Simulation summary

Formula  Space group  System  Method  Remark  Result
SnGeSi₄O₁₂  C2, No. 5  -  WC  doubtful: it includes the strain energy of another functional's geometry  energy relative to the composition-weighted average of SnSi₂O₆ and GeSi₂O₆ in their C2 forms 2.439 meV/atom
ordered Sn₀.₂₅Ge₀.₇₅I₂  R-3m, No. 166  ultrathin sheet, 2 layers  rVV10  -  mean nearest-neighbour distance 3.070 Å; thickness between the outermost atoms 10.63 Å; average layer spacing d_avg 6.963 Å
ordered HfSn₀.₅Si₀.₅O₄  Pm, No. 6  -  DFT-PBEsol  -  average distance between Sn and its 6 nearest neighbours 2.059 Å; average distance between Si and its 6 nearest neighbours 1.869 Å
NbW(100)  Cmmm, No. 65  6.4 Å film  DFT-PBEsol  -  mean nearest-neighbour distance 2.643 Å; film thickness measured between the outermost atomic centers 4.769 Å; min. internuclear distance 2.606 Å
PdSeS(001)  P2₁/c, No. 14  8.5 Å film  DFT-PBEsol  -  surface energy per unit area 0.6 J m-2
ordered Sc₀.₆In₀.₂Al₀.₂N  I4mm, No. 107  -  PET-MAD-S 1.6 (machine-learned potential)  -  V/N 11 Å³/atom
Ga₃PAsSb(11-20)  P3m1, No. 156  4.1 Å film  WC  -  electron affinity (EA) 3.8 eV
AlB₃P₄  C2/m, No. 12  ultrathin sheet, 2 layers  rVV10  -  ionization energy 5.2 eV